With r2SCAN+U, we obtain for cordylite-(Ce) NaBaCe2(CO3)4F a D_calc of 4.50 g/cc and a formation energy with respect to competing phases of -4 meV/atom. With r²SCAN, we obtain for antiperovskite Ce3AlN (111) (Pm-3m, #221) an electron work function of 3.2 eV.